Computed values

crystal	symmetry	system	method	result
ScMnBC	P4mm	-	PBEsol	E$_{form}$ -0.2 eV/atom
NbMoN$_{2}$	P$\bar{6}$m2	at a pressure of 10 GPa	r²SCAN+rVV10	density of states N(E) averaged over approximately E$_{F}$ ± 0.2 eV 0.417 states/eV per atom; average Fermi velocity 5.147 10⁵ m/s
TiPt$_{3}$Si$_{4}$	Pm	-	AM05	density of states N(E) averaged over approximately E$_{F}$ ± 0.2 eV 0.562 states/eV per atom
BiVO2Se2	Cmmm	-	PBE	mass per unit volume 6.560 g/cc; average nearest-neighbor distance 2.214 Å; unit-cell edge length a 7.197 Å; b lattice parameter 10.78 Å; lattice parameter c 2.935 Å; avg. NN distance at the V site (4 neighbors) 1.918 Å